Simulation summary

With r²SCAN, we obtain for Ba7RhAu4 [Cm] a plasma frequency of 1.91 eV, a root-mean-square Fermi velocity of 2.80 ×10⁵ m/s, an electrical resistivity times electron MFP of 40.6 ×10⁻¹⁶ Ω m², a plasma frequency along the direction where it is lowest of 1.77 eV, an ωp,max of 2.14 eV and a ρ × λ (best axis) of 33.7 ×10⁻¹⁶ Ω m². With r²SCAN, we obtain for orthorhombic LaYAg3 [No. 63] a plasma frequency of 3.51 eV, a root-mean-square Fermi velocity of 3.68 ×10⁵ m/s, an electrical resistivity times electron MFP of 15.7 ×10⁻¹⁶ Ω m², a plasma frequency along the direction where it is lowest of 3.01 eV, an ωp,max of 4.12 eV and a ρ × λ (best axis) of 11.7 ×10⁻¹⁶ Ω m². With r²SCAN, we obtain for orthorhombic CuSeF [No. 31] a plasma frequency of 3.85 eV, a root-mean-square Fermi velocity of 5.25 ×10⁵ m/s, an electrical resistivity times electron MFP of 18.6 ×10⁻¹⁶ Ω m², a plasma frequency along the direction where it is lowest of 1.38 eV, an ωp,max of 4.72 eV and a ρ × λ (best axis) of 13.0 ×10⁻¹⁶ Ω m². Calculations on hexagonal Mg2Co3Ga [No. 194] with r²SCAN yield a plasma frequency of 3.02 eV, a root-mean-square Fermi velocity of 3.91 ×10⁵ m/s, an electrical resistivity times electron MFP of 26.1 ×10⁻¹⁶ Ω m², a plasma frequency along the direction where it is lowest of 2.86 eV, an ωp,max of 3.09 eV and a ρ × λ (best axis) of 24.1 ×10⁻¹⁶ Ω m².